| compound | case | functional | remark | result |
|---|---|---|---|---|
| H-passivated GaN(0001) | reaction H(g) + H* → H2(g) (abstraction by a radical) at a surface Ga atom, H on 3 of every 4 surface atoms, 1.05 nm² slab cell | RPBE//r2SCAN+rVV10 | r2SCAN+rVV10 missed its lab check on barriers; no saddle was found | maximum uphill energy along the full pathway through desorption, from any state to any later one 0.00 eV |
| gas-phase reaction BMe2(OPh) → BMe2 + OPh | - | a collision-limit estimate on r2SCAN-D4//PBE0-D3(BJ) | not checked against measurements | upper bound on log10(k∞/s⁻¹) at 200 °C -31.2; upper bound on log10(k∞/s⁻¹) at 300 °C -22.3; upper bound on log10(k∞/s⁻¹) at 400 °C -16.0 |
| antiparallel bilayer of PtS2 on HfS2 in AbC CbA stacking | stacking order: bottom → top, anions: uppercase, in-plane lattices: strained to match | rev-vdW-DF2 | not checked against measurements | out-of-plane potential difference (top minus bottom, in vacuum) 118.9 mV |
| substitutional Cl at the O site in a-InGaZnO with In:Ga:Zn = 3:1:1 | EF at CBM, vs. ½Cl2 and ½O2, original O-site coordination: 1 Ga (1.83 Å) + 2 In (2.07, 2.20 Å) | HSE06 | a learned potential made the glass; not checked against measurements; one site in one model | energy of formation for charge state +1 1.60 eV |